First-principles data

Formula, Space group, System, Functional, Remark, Result, experiment
Al1 Co2 Ni1, "Pmmm, No. 47", -, PBEsol, -, density of states within about 0.2 eV of the Fermi energy 1.234 states/eV per atom; average vF 2.037 10⁵ m/s; spin polarization around the Fermi energy -66.53 %; maximum atom-resolved spin moment 1.039 μB; intraband plasma frequency ωp (isotropic average) 4.731 eV; ⟨ρλ⟩ (orientational average) 8.044 10⁻¹⁶ Ω m², -
ordered Ga0.5Al0.5P, "R3m, No. 160", under biaxial strain of +4.5% in the (0001) plane, PBEsol, -, V/N 21.7 Å3/atom, -
olivine-type BeAl2O4, -, +2.25% shear deformation between [001] and [100], PBE, -, calculated band gap 6.11 eV, unstrained BeAl2O4 (Pnma): band gap = 9.0 eV (approximate value)
Mg1 O1, "F-43m, No. 216", -, r2SCAN+D4, -, GH 52.04 GPa; Young's modulus E in the Hill approximation 137.8 GPa; elastic stiffness coefficient c11 160.8 GPa; elastic stiffness coefficient c12 115.6 GPa; elastic stiffness coefficient c44 90.04 GPa, "Mg1 O1 (cubic, Fm-3m): Young's modulus = 320 GPa; Mg1 O1 (periclase, Fm-3m): shear modulus = 131 GPa (298 K, isotropic aggregate (VRH))"
Cu6SnSi, Pmm2, -1.2% uniaxial strain along [010], PET-OMAD-S (machine-learned potential), -, "total energy per atom referenced to zero strain 0.500 meV per atom; σ (uniaxial, tension positive) -1.050 GPa", -
Ge2 Sc2 Te5, "P-3m1, No. 164", at p = 6 GPa, rev-vdW-DF2, -, unit-cell parameter a 4.016 Å; lattice parameter c 16.38 Å; density ρ 6.337 g/cm3; mean nearest-neighbour (NN) spacing 2.839 Å; minimum first-shell coordination distance d_min of Sc 2.788 Å; maximum first-shell bond length around scandium 2.962 Å, -
cubic perovskite BiAlO3, -, at p = 4 GPa, PET-MAD-S 1.6 (machine-learned potential), -, V/N 10.4 Å3/atom, -
Al3 Au1 La1, "I4mm, No. 107", at p = 1.5 GPa, MACE-MPA-0 (machine-learned potential), without LO-TO splitting, top zone-centre optical mode 340 1/cm, -
Se, "Pmma, No. 51", under biaxial strain of +3% in the (001) plane, PBE+D3(BJ), doubtful: it relaxed to a cell whose proportions differ from the given one's by over 8%; without LO-TO splitting, top zone-centre optical mode 174 1/cm, "unstrained Se (trigonal, P3121): highest zone-centre phonon = 237 cm⁻¹ (A1 Raman)"
Co3 Ru1 Si4, "R3, No. 146", under uniaxial strain of +0.5% in the [1-100] direction, PBEsol, -, "density of states within about 0.2 eV of the Fermi energy 0.608 states/eV per atom; spin polarization around the Fermi energy -37.17 %; maximum atom-resolved spin moment 0.248 μB; total energy per atom referenced to zero strain 0.253 meV per atom; σ (uniaxial, tension positive) 1.400 GPa", -
ordered Hf0.5Zr0.5O2, "Pmmn, No. 59", under uniaxial strain of +1% in the [100] direction, PBE, -, maximum first-shell bond length around hafnium 2.076 Å; mean transverse strain ε_trans -0.336 %, -
LiMnPO4, Fdd2, -, PBE, not the ground state, ΔHf -2.09 eV atom⁻¹, -